Simulation summary

Compound & Symmetry & Functional & Lowest optical phonon at the zone centre (negative if imaginary) [cm⁻¹] \\
\hline
Ni2Nb & Immm & r2SCAN & 169.4 \\